[DFT-r2SCAN] corundum-type In2O3 (R-3c), (0001) surface, 12.1 Å film: computed smallest direct gap = 1.803 eV; vs experimental value: bulk In2O3 (cubic, Ia-3): band gap 2.8 eV
[DFT-PBEsol] GaAlN2 (P3m1), (11-20) surface, 6.3 Å film: surface energy = 2.11 J/m²
[DFT-PBEsol] CuSeO4 (#63): magnetic moment = 0.17 μB per atom
[DFT-r2SCAN] InAlScYN4 (#25): computed band gap = 1.71 eV